Simulation summary

PBEsol on r²SCAN+rVV10 geometries predicts that polar orthorhombic Pca2₁ ZrO₂ with La on an Zr site paired with a vacant O site at the 180° domain wall on (010) (wall without tetragonal-mode reversal or polar-layer shift, moving with O kept inside its metal tetrahedron, one q = +1 complex per 54 Å² of wall, located at (0, 0, 0) and (-0.25, -0.25, -0.25) in the non-polar parent cell, 3-fold O site) (remark: not checked against measurements) has a domain-wall motion barrier without the defect, for the same wall area of 0.098 eV.
r²SCAN+rVV10 predicts that Sr_Al at the 180° (112̄0) domain wall in wurtzite AlN (a-plane (armchair) inversion domain boundary, q = -1, one defect in every 107 Å² of boundary, no bowing during motion) (remark: not checked against measurements) has a domain-wall motion barrier without the defect, for the same wall area of 2.042 eV.
PBEsol on r²SCAN+rVV10 geometries gives polar orthorhombic Pca2₁ Hf₀.₅Zr₀.₅O₂ with Y on an Hf site paired with a vacant O site at the 180° domain wall on (010) (tetragonal displacement pattern kept, polar layers unshifted, cations ordered on alternate (001) planes, +1 charge state, defect at (x, y, z) = (0, 0, 0) and (-0.25, -0.25, 0.25) of the nonpolar parent cell, 3-fold O site, areal defect density 1/(53 Å²) on the wall, which moves with no O leaving its cation tetrahedron) (remark: not checked against measurements) a domain-wall motion barrier without the defect, for the same wall area of 0.127 eV.
r²SCAN+rVV10 gives Sc in place of Ga paired with O in place of N at the 180° domain wall on (21-30) in wurtzite GaN (an IDB* with a kink every 2½ cells, whose step moves those kinks, charge +1, defect at (0.333, 0.667, 0) and (-0.333, 0.333, 0) of the non-polar parent's cell, one defect per 87 Å² of wall) (remark: not checked against measurements) a domain-wall motion barrier without the defect, for the same wall area of 1.138 eV.
r²SCAN on r²SCAN+rVV10 geometries gives Hf_Al at the 180° (112̄0) domain wall in wurtzite AlN (a-plane (armchair) inversion domain boundary, q = +1, one defect in every 107 Å² of boundary, no bowing during motion) (remark: not checked against measurements) a domain-wall motion barrier without the defect, for the same wall area of 2.048 eV.
r²SCAN on r²SCAN+rVV10 geometries predicts that Al in place of Zn at the 180° domain wall on (21-30) in wurtzite ZnO (an IDB* with a kink every 2½ cells, whose step moves those kinks, charge +1, one defect per 89 Å² of wall) (remark: not checked against measurements) has a domain-wall motion barrier without the defect, for the same wall area of 0.486 eV.
r²SCAN+rVV10 gives a vacancy of Ga paired with O in place of N at the 180° domain wall on (10-10) in wurtzite GaN (the zigzag inversion boundary IDB*, charge -2, defect at (0.333, 0.667, 0) and (-0.333, 0.333, 0) of the non-polar parent's cell, one defect per 99 Å² of wall, wall moving held flat) (remark: not checked against measurements) a domain-wall motion barrier without the defect, for the same wall area of 3.439 eV.
PBEsol on r²SCAN+rVV10 geometries predicts that an interstitial proton attached to O at the 180° domain wall lying in the (010) plane of the polar o-phase (Pca2₁) of Hf₀.₅Zr₀.₅O₂ (cations ordered in alternating (001) layers, Pbca-type wall reversing the tetragonal pattern but keeping polar-layer registry, q = +1 defect on a 3-coordinate O site, (0.25, 0.75, 0.25) in the paraelectric parent cell, one per 53 Å² of wall, switching path with O going through the cation plane) (remark: not checked against measurements) has a domain-wall motion barrier without the defect, for the same wall area of 0.729 eV.
r²SCAN+rVV10 predicts that polar orthorhombic Pca2₁ HfO₂ with Y on an Hf site paired with a vacant O site at the 180° domain wall on (100) (wall without tetragonal-mode reversal or polar-layer shift, moving with O kept inside its metal tetrahedron, one q = +1 complex per 51 Å² of wall, located at (0.5, 0, 0.5) and (0.25, -0.25, 0.75) in the non-polar parent cell, 3-fold O site) (remark: not checked against measurements; depends on the cell's width) has a domain-wall motion barrier without the defect, for the same wall area of 0.308 eV.
LDA on r²SCAN+rVV10 geometries gives polar orthorhombic Pca2₁ ZrO₂ with Y on an Zr site paired with a vacant O site at the 180° domain wall on (010) (wall without tetragonal-mode reversal or polar-layer shift, moving with O kept inside its metal tetrahedron, one q = +1 complex per 54 Å² of wall, located at (0, 0, 0) and (0.25, -0.25, -0.25) in the non-polar parent cell, 3-fold O site) (remark: not checked against measurements) a domain-wall motion barrier without the defect, for the same wall area of 0.174 eV.
HSE06 on r²SCAN+rVV10 geometries gives Ta in place of Hf paired with N in place of O at the 180° domain wall on (010) in polar orthorhombic (Pca21) Hf0.5Zr0.5O2 (with the tetragonal pattern kept and the polar layers in register, cations ordered in planes that alternate along c, charge 0, defect at (0, 0, 0) and (0.25, -0.25, 0.25) of the non-polar parent's cell, 3-fold O site, one defect per 53 Å² of wall, wall moving with oxygen staying in its cation tetrahedron) (remark: not checked against measurements) a domain-wall motion barrier without the defect, for the same wall area of 0.145 eV.
r²SCAN+rVV10 gives Al on the Hf sublattice at the 180° domain boundary on (010) in polar orthorhombic Hf₀.₅Zr₀.₅O₂ (Pca2_1, No. 29) (with the tetragonal pattern reversed and the polar layers in register, which is locally Pbca, cations ordered in planes that alternate along c, at +1% biaxial strain across the polar axis, charge -1, defect at (0, 0, 0) of the non-polar parent's cell, one defect per 53 Å² of wall, wall moving with oxygen crossing the cation plane) (remark: not checked against measurements) a domain-wall motion barrier without the defect, for the same wall area of 0.780 eV.
HSE06 on r²SCAN+rVV10 geometries gives polar orthorhombic Pca2₁ HfO₂ with Al on an Hf site paired with a vacant O site at the 180° domain wall on (010) (sign change of the tetragonal order parameter at a locally Pbca wall, polar sheets in register, charge +1 defect at (x, y, z) = (0, 0, 0) and (0.25, -0.25, -0.25) of the nonpolar parent cell, 3-fold O site, one such defect every 53 Å² of wall, O crosses the metal plane during wall migration) (remark: not checked against measurements) a domain-wall motion barrier without the defect, for the same wall area of 0.930 eV.
HSE06 on r²SCAN+rVV10 geometries gives Hf on the Zr sublattice at the 180° domain boundary on (100) in polar orthorhombic ZrO₂ (Pca2_1, No. 29) (DW type: tetragonal pattern conserved with no polar-layer offset, charge: 0, defect position in nonpolar parent cell: (0, 0, 0), DW area per defect: 51 Å², DW motion: O stays in its cation tetrahedron) (remark: not checked against measurements; depends on the cell's width) a domain-wall motion barrier without the defect, for the same wall area of 0.210 eV.
HSE06 on r²SCAN+rVV10 geometries gives an O vacancy at the 180° domain wall on (100) in polar orthorhombic (Pca2₁) Hf₀.₅Zr₀.₅O₂ (with the tetragonal pattern reversed and the polar layers in register, cations ordered in planes that alternate along c, charge +1, defect at (0.25, 0.75, 0.25) of the non-polar parent's cell, 3-fold O site, one defect per 51 Å² of wall, wall moving with oxygen crossing the cation plane) (remark: not checked against measurements) a domain-wall motion barrier without the defect, for the same wall area of 0.105 eV.
LDA on r²SCAN+rVV10 geometries gives an O vacancy at the 180° domain wall on (010) in polar orthorhombic (Pca2₁) HfO₂ (no sign change of the tetragonal X2⁻ mode, polar layers in register, net charge +2, defect at fractional position (0.25, 0.75, 0.25) of the nonpolar parent, O site with CN = 3, wall area 106 Å² per defect, wall migration by the shift-inside path (O stays in its cation tetrahedron)) (remark: not checked against measurements) a domain-wall motion barrier without the defect, for the same wall area of 0.377 eV.
r²SCAN+rVV10 predicts that O_N at the 180° (213̄0) domain wall in wurtzite AlN (an IDB* broken by a kink at every 2.5 cells, which steps forward by shifting these kinks along, carrying one defect of charge +1 on every 82 Å² of wall) (remark: not checked against measurements) has a domain-wall motion barrier without the defect, for the same wall area of 1.025 eV.
HSE06 on r²SCAN+rVV10 geometries gives C in place of O at the 180° domain wall on (010) in polar orthorhombic (Pca21) Hf0.5Zr0.5O2 (with the tetragonal pattern reversed and the polar layers in register, which is locally Pbca, cations ordered in planes that alternate along c, charge -2, defect at (0.25, 0.75, 0.25) of the non-polar parent's cell, 3-fold O site, one defect per 53 Å² of wall, wall moving with oxygen crossing the cation plane) (remark: not checked against measurements) a domain-wall motion barrier without the defect, for the same wall area of 0.849 eV.
HSE06 on r²SCAN+rVV10 geometries predicts that Gd in place of Hf at the 180° domain wall on (100) in polar orthorhombic (Pca21) Hf0.5Zr0.5O2 (with the tetragonal pattern reversed and the polar layers in register, cations ordered in planes that alternate along c, charge -1, defect at (0, 0, 0) of the non-polar parent's cell, one defect per 51 Å² of wall, wall moving with oxygen crossing the cation plane) (remark: not checked against measurements) has a domain-wall motion barrier without the defect, for the same wall area of 0.106 eV.
HSE06 on r²SCAN+rVV10 geometries gives F in place of O at the 180° domain wall on (100) in tetragonal PbTiO3 (with a and b clamped to SrTiO3, charge +1, defect at (0, 0.5, 0.5) of the non-polar parent's cell, one defect per 65 Å² of wall, wall moving held flat) (remark: not checked against measurements; may not be converged with the cell's length) a domain-wall motion barrier without the defect, for the same wall area of 0.402 eV.
LDA on r²SCAN+rVV10 geometries predicts that Li_Al at the 180° (101̄0) domain wall in wurtzite AlN (IDB* (zigzag) domain wall, total defect charge q = -2, one per 93 Å² of wall area, no bowing or kinks during wall motion) (remark: not checked against measurements) has a domain-wall motion barrier without the defect, for the same wall area of 2.976 eV.
LDA on r²SCAN+rVV10 geometries predicts that N on the O sublattice at the 180° domain boundary on (100) in polar orthorhombic Hf₀.₅Zr₀.₅O₂ (Pca2_1, No. 29) (wall: tetragonal pattern retained and polar layers in register, cation order: alternating planes along c, charge: -1, defect position: (0.25, 0.25, 0.25) in nonpolar parent cell, site: O (CN 4), wall area per defect: 51 Å², wall motion: O stays in its cation tetrahedron) (remark: not checked against measurements; depends on the cell's width) has a domain-wall motion barrier without the defect, for the same wall area of 0.293 eV.
r²SCAN on r²SCAN+rVV10 geometries predicts that a proton bound to O at the 180° domain wall on (11-20) in wurtzite ZnO (the armchair inversion boundary, charge +1, one defect per 116 Å² of wall, wall moving held flat) (remark: not checked against measurements) has a domain-wall motion barrier without the defect, for the same wall area of 0.966 eV.
r²SCAN+rVV10 gives Nb on the Hf sublattice at the 180° domain boundary on (010) in polar orthorhombic HfO₂ (Pca2_1, No. 29) (DW type: tetragonal pattern conserved with no polar-layer offset, charge: +1, defect position in nonpolar parent cell: (0, 0, 0), DW area per defect: 53 Å², DW motion: O stays in its cation tetrahedron) (remark: not checked against measurements) a domain-wall motion barrier without the defect, for the same wall area of 0.264 eV.
PBEsol on r²SCAN+rVV10 geometries predicts that N on the O sublattice at the 180° domain boundary on (100) in polar orthorhombic ZrO₂ (Pca2_1, No. 29) (with the tetragonal pattern reversed and the polar layers in register, charge -1, defect at (0.25, 0.25, 0.25) of the non-polar parent's cell, 4-fold O site, one defect per 51 Å² of wall, wall moving with oxygen crossing the cation plane) (remark: not checked against measurements) has a domain-wall motion barrier without the defect, for the same wall area of 0.086 eV.
r²SCAN on r²SCAN+rVV10 geometries gives a complex of substitutional manganese on the titanium site and one oxygen vacancy at a (100) 180° domain wall in tetragonal PbTiO₃ (epitaxially strained to SrTiO₃ along a and b, q = 0, defect sites (0.5, 0.5, 0.5) and (0.5, 0.5, 0) in the nonpolar reference cell, 1 complex per 65 Å² of DW, DW constrained to migrate as a flat plane) (remark: not checked against measurements) a domain-wall motion barrier without the defect, for the same wall area of 0.330 eV.
r²SCAN+rVV10 predicts that Al in place of Zr paired with a vacancy of O at the 180° domain wall on (010) in polar orthorhombic (Pca21) ZrO2 (with the tetragonal pattern reversed and the polar layers in register, which is locally Pbca, charge +1, defect at (0, 0, 0) and (0.25, -0.25, -0.25) of the non-polar parent's cell, 3-fold O site, one defect per 54 Å² of wall, wall moving with oxygen crossing the cation plane) (remark: not checked against measurements) has a domain-wall motion barrier without the defect, for the same wall area of 0.656 eV.
HSE06 on r²SCAN+rVV10 geometries predicts that B on the Hf sublattice at the 180° domain boundary on (010) in polar orthorhombic Hf₀.₅Zr₀.₅O₂ (Pca2_1, No. 29) (wall: locally Pbca with tetragonal pattern reversed and polar layers in register, cation order: alternating planes along c, charge: -1, defect position: (0, 0, 0) in nonpolar parent cell, wall area per defect: 53 Å², wall motion: O crosses cation plane) (remark: not checked against measurements) has a domain-wall motion barrier without the defect, for the same wall area of 0.849 eV.
HSE06 on r²SCAN+rVV10 geometries gives N on the O sublattice at the 180° domain boundary on (010) in polar orthorhombic HfO₂ (Pca2_1, No. 29) (with the tetragonal pattern reversed and the polar layers in register, which is locally Pbca, charge -1, defect at (0.25, 0.75, 0.25) of the non-polar parent's cell, 3-fold O site, one defect per 53 Å² of wall, wall moving with oxygen staying in its cation tetrahedron) (remark: not checked against measurements) a domain-wall motion barrier without the defect, for the same wall area of 1.934 eV.
PBEsol on r²SCAN+rVV10 geometries gives the La_Hf defect at the head-to-tail 90° (011) domain wall in Pca21 Hf₀.₅Zr₀.₅O₂ (a twin that exchanges b and c, by the operation (a,c,b), cations ordered in planes that alternate along a, charge -1, defect at (0, 0, 0) of the non-polar parent's cell, one defect per 75 Å² of wall, wall moving with oxygen staying in its cation tetrahedron) (remark: not checked against measurements) a domain-wall motion barrier without the defect, for the same wall area of 0.068 eV.
HSE06 on r²SCAN+rVV10 geometries predicts that co-substituted Sc_Al–O_N pair at the 180° (213̄0) DW in wurtzite-phase AlN (IDB* model, kink interval 2½ cells, step mechanism: kink motion, charge: +1, sites: (0.333, 0.667, 0) and (0.667, 0.333, 0) in nonpolar parent cell coordinates, wall area per defect: 82 Å²) (remark: not checked against measurements) has a domain-wall motion barrier without the defect, for the same wall area of 1.011 eV.
r²SCAN+rVV10 predicts that a vacant O site at the (112̄0)-oriented 180° domain wall in w-ZnO (a-plane (armchair) inversion domain boundary, q = +2, one defect in every 116 Å² of boundary, no bowing during motion) (remark: not checked against measurements) has a domain-wall motion barrier without the defect, for the same wall area of 0.975 eV.